Simulation summary

compound & space group & case & theory & remark & result \\
\hline
monoclinic hafnium oxide & P21/c & Te_O, charge 0, on the O site with 3 Hf at 2.04 to 2.14 Å, atom: O with 4 Hf at 2.03 to 2.27 Å, 4.4 Å from the defect & PBEsol ΔSCF on r2SCAN geometries & such values missed their lab check & O 1s BE shift referenced to the same crystallographic site in the pristine host 0.39 eV; O 1s core-level shift with respect to the site-averaged pristine bulk value 0.63 eV \\
layered hexagonal Al0.67Sc0.33N doped with 4.17 cat% Lu, held flat & - & zero external stress, random alloy modelled by one Al30Sc16Lu2N48 SQS & HSE06 on r2SCAN+rVV10 geometries & not checked against measurements & energy above the wurtzite phase 76.6 meV per formula unit \\
O vacancy with added 2 H near the interface of amorphous SiO2 on amorphous InGaZnO4 (model 2) & - & in the amorphous InGaZnO4, 3.2 Å away from interface 1 & HSE06 & one site in one model; one charge is only metastable; the passivant doesn't stay bonded at the defect; the defect moves or rebonds away from this site; includes a wider rearrangement of the stack; an unsure charge correction; its depth differs with its charge; this method missed its lab check & (+4/+3) charge transition level above the a-InGaZnO4 VBM 3.67 eV \\
wurtzite-type AlN with boron on 8.33% of the cation sites, filling adjoining basal planes sequentially & - & fully relaxed Al44B4N48 supercell, single-domain & PBEsol & not checked against measurements & piezoelectric tensor element e33 1.60 C/m²; piezoelectric tensor element e31 -0.58 C/m²; piezoelectric tensor element e15 -0.30 C/m²; e31,eff of a substrate-clamped thin film -1.06 C/m² \\
H2O(ads) → OH(ads) + H(ads) on the Ir(211) surface & - & - & rev-vdW-DF2 & not checked against measurements & ΔrE for separately adsorbed species -0.73 eV \\
Ba2TiO4 in the Ruddlesden-Popper structure & - & (001) film at 0% biaxial strain, space group Fmm2, the ideal Ruddlesden-Popper cell's axes a ≤ b, single domain at 0 K and fixed strain & PBEsol & the same calculation in r2SCAN+rVV10 missed its lab check; functionals disagree on whether it's polar; the cell is polar, so this may be a frozen ferroelectric's response & through-thickness large-signal dielectric constant κ for a ±1 MV/cm field swing 21.0; field-induced polarization perpendicular to the film at 1 MV/cm 1.77 μC cm⁻²; stored energy density at an out-of-plane field of 1 MV/cm 0.89 J/cm³ \\
Ti-alloyed polar Pca2₁ ZrO2 with Ti on 3.12% of cation sites & - & mechanically free, single SQS configuration Zr31TiO64, uniform polarization flip, spacer layers turn polar and polar layers turn into spacers & PBEsol & the same calculation in r2SCAN+rVV10 missed its lab check; another path to the same state is lower; real films switch at far lower fields & forward-switching intrinsic Ec, from the steepest gradient of the energy–polarization path 15.1 MV/cm; theoretical intrinsic coercivity from the steepest slope of the polarization-reversal path, backward 15.2 MV/cm \\
amorphous Si3N4 surface with 4.3 NH2 nm⁻² and 4.3 NH nm⁻² & - & reaction N-H* + Hf(NMe2)4 → N-Hf(NMe2)3* + HNMe2 (Hf(NMe2)4 = tetrakis(dimethylamido)hafnium) at a full inhibitor layer of hexafluoroacetylacetone (enol) (bound by Hhfac + NH2* → C5HO2F6* + NH3; 1.7 per nm²), less one molecule per cell,, slab cell with a surface area of 1.16 nm² & HSE06-D3(BJ)//r2SCAN+rVV10 & not checked against measurements; its edge-sharing tetrahedra may be unusually reactive; one patch of a glass that a learned potential made; the slab has a lower form & TS energy relative to separated reactants -0.53 eV; activation barrier from the adsorbed state 0.53 eV; ΔETS, inhibited minus uninhibited surface, each at its best site 0.40 eV; ΔE, separated reactants → adsorbed products -1.42 eV; overall reaction energy, separated reactants to separated products -0.89 eV \\
amorphous indium gallium zinc oxide with an atomic ratio of In:Ga:Zn = 3:1:1 & - & O atom (bonded to 1 In and 3 Zn at 1.92 to 2.14 Å), defect-free, melt-quenched sample 1 & HSE06 on r2SCAN geometries & such values missed their lab check; a learned potential made the glass & ¹⁷O quadrupole coupling C_Q (eQV_zz/h) 0.97 MHz \\
gas-phase reaction SiMe3(NiPr2) → SiMe3 + NiPr2 & - & - & PBE0-D3(BJ) & not checked against measurements & reaction enthalpy for bond cleavage at 298 K 361.1 kJ/mol; molar reaction entropy Δ_rS_m at 298 K and 1 bar 200 J/(mol K) \\
gas-phase reaction Mo(OEt)6 → MoH(OEt)5 + MeCHO & - & - & transition-state theory on ωB97M-V//PBE0-D3(BJ) & not checked against measurements & lg(k∞/s⁻¹) at T = 200 °C -6.7; lg(k∞/s⁻¹) at T = 300 °C -3.2; lg(k∞/s⁻¹) at T = 400 °C -0.7 \\
Ba2ZrO4 in the Ruddlesden-Popper structure & - & P42/ncm space group, no applied stress, a ≤ b in the frame of the ideal RP cell & LDA & the same calculation in r2SCAN+rVV10 missed its lab check; functionals give different space groups & frequency of the a-polarised soft phonon 99 cm⁻¹; soft-mode frequency along the b axis 99 cm⁻¹; frequency of the soft mode polarized along c 161 cm⁻¹; proportion of the ionic dielectric response along a arising from the soft phonon 0.52; fraction of the b-axis ionic permittivity due to the soft mode 0.52; ratio of the soft-mode dielectric strength to the ionic permittivity along c 0.47 \\
amorphous SiO2 with 4.1 OH per square nanometre, following O-H* + WF6 → O-WF5* + HF & - & reaction WF5* + H2 → WHF4* + HF, surface cell area 1.45 nm², p = 10 Pa & transition-state theory on r2SCAN+rVV10 & not checked against measurements; one patch of a glass that a learned potential made; the reference surface relaxed to a lower form; the slab has a lower form & log10(r_net / s⁻¹) per site at 150 °C, competing reactions neglected -17.3; log10(r_net / s⁻¹) per site at 250 °C, competing reactions neglected -13.6; log10(r_net / s⁻¹) per site at 350 °C, competing reactions neglected -11.0; log10(r_net / s⁻¹) per site at 450 °C, competing reactions neglected -9.2 \\
S at the Σ5 (310)[001] symmetric tilt grain boundary in fcc Ag & - & one solute atom per 1.07 nm² & PBEsol & the same calculation in r2SCAN missed its lab check & solute binding energy at the most stable site relative to a substitutional site in bulk Ag, negative if bound -0.59 eV \\
Na_i in amorphous LaAlO3 & - & total charge +1, sample mean over the set of cells & r2SCAN & not checked against measurements; a learned potential made the glass & energy barrier to migrate 10 Å from the most stable site 1.90 eV \\
amorphous HfO2 layer contacted on both sides by Ru(0001) & - & O atom (bonded to 4 Hf at 2.05 to 2.69 Å; 2.1 Å from the defect's centre; 3.4 Å into the amorphous HfO2 from the electrode's outer plane) at an O vacancy (2.2 Å into the amorphous HfO2 from the electrode's outer plane) in a stack & r2SCAN & one small model of the interface; the stack has a lower, rebuilt form; includes a wider rearrangement of the stack & q_Bader(O) in the ground state -1.36 e; core-hole-induced increase in on-site electron occupation for bands within about 1 eV of EF 0.00 \\
diamond cubic silicon & Fd-3m & Y_i, charge 0, spin 3/2, about Td symmetry, nucleus: Si with 4 Si at 2.33 to 2.35 Å, 4.56 Å from the atom with the most spin, mean of 12 alike & r2SCAN on HSE06 geometries & the ground state is unsure; probably depends on the cell's size; the isotropic part lacks core polarization & isotropic hyperfine constant a(²⁹Si) -7.14 MHz; b(²⁹Si) (A∥ = a + 2b) 0.10 MHz \\
gaseous PtCl2 & - & - & r2SCAN-D4//PBE0-D3(BJ) & spin-orbit coupling is treated only roughly & broken-symmetry singlet–triplet energy difference, E(BS singlet) − E(triplet) 24.1 kJ/mol \\
reaction Ti(N(CH3)2)4* → Ti(N(CH3)2)3* + N(CH3)2* on Si-terminated C54-TiSi2(111) precovered with 8.8 Si per nm² & - & lateral cell area: 1.82 nm² & optB88-vdW//rev-vdW-DF2 & the same calculation in rev-vdW-DF2 missed its lab check on clean surfaces' barriers; the surface itself rearranges; the barrier may be far too high, as the path may not begin at the reactant's lowest pose; the search may have missed a lower arrangement of the layer; DFT didn't follow the whole path & activation energy of the reverse reaction from the separately adsorbed products 1.28 eV \\
bare Ru(0001) & - & methanethiol adsorbed, 1.01 nm² cell & transition-state theory on r2SCAN+rVV10 & - & molecular desorption activation energy from the local Arrhenius slope at 250 °C 1.70 eV; log10 of the prefactor of molecular desorption in s⁻¹ at 250 °C 17.2; log10(k_des/s⁻¹) for molecular desorption at 150 °C -3.0; log10(k_des/s⁻¹) for molecular desorption at 250 °C 0.9; log10(k_des/s⁻¹) for molecular desorption at 350 °C 3.5; log10(k_des/s⁻¹) for molecular desorption at 450 °C 5.3 \\
interstitial oxygen in a stack of amorphous Ta2O5 sandwiched between TiN(001) electrodes with 5.2 more O atoms per nm² & - & in the electrode, 2.3 Å from interface 1, 8.6×10¹³ cm⁻² & r2SCAN & one site in one model; the defect moves or rebonds away from this site; includes a wider rearrangement of the stack; only its sign was checked against measurements & electron Schottky barrier shift (positive if the effective work function rises) -0.07 eV \\
AlN(0001) with θ(NH2) = 0.75 and θ(NH3) = 0.25 per top-layer Al atom & - & bis(tert-butylimido)bis(dimethylamido)molybdenum adsorbed, slab cell with a surface area of 1.00 nm² & transition-state theory on r2SCAN+rVV10 & not checked against measurements; crowded by its periodic images; the polar slab has an unscreened field & molecular desorption activation energy from the local Arrhenius slope at 250 °C 0.87 eV; log10 of the prefactor of molecular desorption in s⁻¹ at 250 °C 18.9; log10(k_des/s⁻¹) for molecular desorption at 150 °C 8.5; log10(k_des/s⁻¹) for molecular desorption at 250 °C 10.5; log10(k_des/s⁻¹) for molecular desorption at 350 °C 11.8; log10(k_des/s⁻¹) for molecular desorption at 450 °C 12.8 \\
amorphous In-Ga-Zn oxide (In:Ga:Zn = 1:3:6) & - & O atom (bonded to 1 Ga and 3 Zn at 1.93 to 2.09 Å), defect-free, quenched sample 1 & r2SCAN & such values missed their lab check; a learned potential made the glass; the sign means little, as η is near 1 & ¹⁷O quadrupole coupling C_Q (eQV_zz/h) -1.27 MHz; EFG tensor asymmetry 0.92 \\
the (-121) twin boundary in monoclinic ZrO2 & - & - & r2SCAN & not checked against measurements; a lower structure may exist & separation energy 1.76 J m⁻² \\
two-atom system of uncharged Li and O in free space & - & putative electronic ground state & scalar-relativistic r2SCAN & - & highest occupied orbital eigenvalue εH at 0.6 Å -3.68 eV; highest occupied orbital eigenvalue εH at 0.7 Å -3.72 eV; highest occupied orbital eigenvalue εH at 0.8 Å -4.37 eV; highest occupied orbital eigenvalue εH at 0.9 Å -5.77 eV; highest occupied orbital eigenvalue εH at 1 Å -7.05 eV; highest occupied orbital eigenvalue εH at 1.1 Å -6.58 eV \\
gaseous Ni(C2H4)(CO)2⁺ & - & doublet, cation of: dicarbonyl(ethylene)nickel & ωB97X-D3(BJ) & - & shortest Ni–C bond length (central atom to ligand) 1.955 Å; longest center-to-ligand Ni–C distance 2.245 Å; carbon–nickel–carbon angle 102 degrees; smallest C-Ni-C2H4 angle 113 degrees; largest C-Ni-C2H4 angle 145 degrees \\
Ta2C (tantalum hemicarbide) & P-3m1 & interstitial molybdenum (Mo_i) diffusion & r2SCAN & - & QTAIM (Bader) net atomic charge of Mo at the saddle point -0.52 e; Mo magnetic moment at the saddle point 0.0 μB; transition-state relaxation volume 24.3 Å³; minimum Mo-C distance at the transition state 2.08 Å; minimum Mo-Ta distance at the transition state 2.22 Å \\
Cu2O(100) slab with 5.6 bridge-bonded OH per nm² (native Cu oxide model) & - & reaction [C2H5O]* + Ru(EtCp)2 → EtCp* + [C2H5O]Ru(EtCp) (Ru(EtCp)2 = bis(ethylcyclopentadienyl)ruthenium) at a full inhibitor layer of ethanol (bound by EtOH + OH* → C2H5O* + H2O; 5.6 per nm²), less one molecule per cell,, slab cell with a surface area of 1.43 nm² & HSE06-D3(BJ)//r2SCAN+rVV10 & not checked against measurements; from a constrained structure, not a true saddle & TS energy relative to separated reactants 4.22 eV; activation barrier from the adsorbed state 5.01 eV \\
gaseous TiCpMe & - & name: (cyclopentadienyl)(methyl)titanium & ωB97M-V//ωB97X-D3(BJ) & not checked against measurements & first vertical ionization energy 6.32 eV; AIE 6.21 eV; VEA 0.05 eV \\
two-atom system of uncharged Cl and Ir in free space & - & b = 0 trajectory on the lowest electronic state found, as a function of relative translational energy & scalar-relativistic Hartree-Fock & not checked against measurements; lacks spin-orbit coupling, which matters here & distance of closest approach at 1 eV 1.818 Å; distance of closest approach at 3 eV 1.720 Å; distance of closest approach at 10 eV 1.537 Å; distance of closest approach at 30 eV 1.321 Å; distance of closest approach at 100 eV 1.063 Å \\
amorphous Ga-Zn oxide (Ga:Zn = 1:5) & - & O atom (bonded to 3 Zn; 2.92 Å from the defect) at an O vacancy holding one H (charge -1; as H on metal; the missing O was bonded to 1 Ga and 2 Zn; nearest metals Zn at 1.8 Å, Zn at 2.1 Å, Zn at 2.7 Å, Zn at 2.7 Å and Ga at 2.9 Å) & r2SCAN & not checked against measurements; a learned potential made the glass; metals trap two of the electrons, and in HSE06 such forms are almost never as stable as charge +1; without the cell's charged background, about 0.2 eV higher per unit of positive charge; with the core hole its sign may differ & O 1s XPS binding energy shift (initial-state approximation) referenced to the mean of all O sites in the defect-free film -1.16 eV; change in the atom's initial-state O 1s binding energy on introducing the defect -0.22 eV \\
amorphous indium gallium zinc oxide with an atomic ratio of In:Ga:Zn = 5:1:3 & - & H atom (of a hydroxyl; nearest O at 0.966 and 2.49 Å; its O has Ga at 1.90 Å (which has 4 O), Zn at 1.99 Å (4 O)) at interstitial H (charge +1; as a hydroxyl; nearest metals Ga at 2.4 Å, Zn at 2.5 Å, Zn at 2.6 Å, Zn at 3.1 Å and Ga at 3.2 Å) & LAK on r2SCAN geometries & such values missed their lab check, which had only other elements; a learned potential made the glass; includes a lasting rearrangement of the glass & ²H QCC (C_Q) 0.299 MHz; EFG tensor asymmetry 0.06 \\